DFT results

At the r2SCAN level, Cu (Fm-3m) (in shear on (110) along [001], other stresses relaxed) (remark: past the first instability in r2SCAN) shows a Cu–Cu distance for the most elongated Cu–Cu neighbor pair under 21% shear strain of 2.772 Å, a Cu–Cu distance for the most elongated Cu–Cu neighbor pair under 24.5% shear strain of 2.829 Å, a Cu–Cu distance for the most elongated Cu–Cu neighbor pair under 26.4% shear strain of 2.865 Å, a Cu–Cu distance for the most elongated Cu–Cu neighbor pair under 28% shear strain of 2.897 Å, a Cu–Cu distance for the most elongated Cu–Cu neighbor pair under 29.8% shear strain of 2.935 Å and a Cu–Cu distance for the most elongated Cu–Cu neighbor pair under 31.5% shear strain of 2.976 Å.